Calculated properties

compound  case  functional  remark  core-level Ge 3d5/2 binding energy (from the vacuum level, calibrated to one measured line) [eV]  core-level Ge 3d5/2 binding-energy shift (relative to the substrate's own line) [eV]
bare Ge(111), with adatoms and rest atoms (2×2)  surface Ge atom (bonded to 3 Ge; 0.7 Å below the surface's top heavy atom; one of 3 alike)  HSE06 ΔSCF on r²SCAN+rVV10 geometries  the real surface's full reconstruction is left out; a 3p hole stands in for the 3d one  33.06  -0.77